{"compound": "ordered Ga0.125Al0.875N", "space_group": "Cm", "system": "C-on-N substitution (C(N)), ordered alloy, lattice site 2a, coordination shell Al ×3, Ga ×1 at avg. 1.91 Å", "method": "DD-RSH-CAM", "remark": "this charge state isn't settled", "distance from the C atom to its nearest neighbour, N (charge +5) [Å]": 1.17, "displacement of the C atom from the lattice site (charge +5) [Å]": 1.97, "distance from the C atom to its nearest neighbour, N (charge +4) [Å]": 1.17, "displacement of the C atom from the lattice site (charge +4) [Å]": 2.19, "distance from the C atom to its nearest neighbour, Al (charge +1) [Å]": 1.97, "displacement of the C atom from the lattice site (charge +1) [Å]": 0.08}
{"compound": "reaction 3 MoO2Br2(g) + 4 CO(g) → Mo(s) + 2 MoOBr3(g) + 4 CO2(g)", "method": "r2SCAN+rVV10//rev-vdW-DF2", "remark": "this method missed its lab check, putting depositions too far uphill", "electronic reaction energy [eV]": -3.12, "reaction free energy with each gas at 1 bar (200 °C) [eV]": -1.98, "reaction free energy with each gas at 1 bar (300 °C) [eV]": -1.79, "reaction free energy with each gas at 1 bar (400 °C) [eV]": -1.62}
{"compound": "bare Cu(111) versus amorphous SiO2 with 4.1 OH per nm²", "system": "initial uptake of trimethylaluminium after the inhibitor bis(dimethylamino)dimethylsilane (100 Pa; a layer with a one-molecule gap in each cell wherever it stays), precursor at 10 Pa", "method": "transition-state theory on optB88-vdW//r2SCAN+rVV10 (no better than guessing on published processes)", "remark": "r2SCAN+rVV10 missed its lab check on sticking probabilities; first steps on ideal surfaces, not a film's selectivity; one patch of a glass that a learned potential made; the limits are for a further step that takes 1 s or no time; the slab has a lower form; this approach missed its lab check on selectivity; uptake on Cu(111) may be too high; uptake on SiO2 may be too high", "lower limit of log10 of the uptake rate on Cu(111) over that on SiO2 (150 °C)": -8.6, "lower limit of log10 of the uptake rate on Cu(111) over that on SiO2 (250 °C)": -7.5, "lower limit of log10 of the uptake rate on Cu(111) over that on SiO2 (350 °C)": -6.4, "upper limit of log10 of the uptake rate on Cu(111) over that on SiO2 (150 °C)": 0.1, "upper limit of log10 of the uptake rate on Cu(111) over that on SiO2 (250 °C)": 0.3, "upper limit of log10 of the uptake rate on Cu(111) over that on SiO2 (350 °C)": 0.5}
{"compound": "Dy-substituted AlN in the layered hexagonal phase, kept flat, with Dy at 33.3% cation-site occupancy", "system": "no applied stress, one SQS realization with cell contents Al32Dy16N48", "method": "r2SCAN+rVV10", "remark": "not checked against measurements", "lattice constant a [Å]": 3.518, "lattice constant c [Å]": 4.582}
{"compound": "InP (F-43m) with Sn on 1.56% of the In sites (3.1×10²⁰ cm⁻³)", "system": "periodic array of neutral dopants, at the undoped r2SCAN+rVV10 lattice, no spin-orbit coupling", "method": "LAK on r2SCAN geometries", "remark": "not checked against measurements", "Fermi level above the conduction band edge (undoped host with as many electrons in rigid bands) [eV]": 0.729, "density of states at the Fermi level (undoped host with as many electrons in rigid bands) [per eV per cm³]": 2.4e+21}
{"compound": "InAs (indium arsenide)", "space_group": "F-43m", "system": "gallium on an indium site at an antiphase domain boundary lying on (110), after shear displacement parallel to the boundary plane, starting from the ideal structure, defect charge q = 0", "method": "HSE06 on r2SCAN geometries", "remark": "not checked against measurements; the reference site may not be converged", "segregation energy (on the site nearest the fault plane, negative if bound) [eV]": -0.058}
{"compound": "ZnS (zinc sulfide)", "space_group": "P6_3mc", "system": "twin-like I3 (T2) stacking fault on (0001) planes, image separation of 50 Å", "method": "HSE06 on r2SCAN geometries", "remark": "a shift away from the gap comes only from the repetition", "calculated band gap narrowing [eV]": 0.011, "valence band edge relative to the perfect crystal's [eV]": -0.002, "conduction band edge relative to the perfect crystal's [eV]": -0.012}
{"compound": "reaction Rh(CH3CH(CH2)CH3)(PF3)2* → Rh(CH3C(CH2)CH3)(PF3)2* + H* on Al/Rh-terminated RhAl(110)", "method": "optB88-vdW//rev-vdW-DF2", "remark": "this method puts whole depositions too far uphill; a bond is so stretched that an adsorbate may be little more than its pieces", "reaction energy (each species adsorbed separately) [eV]": -0.32}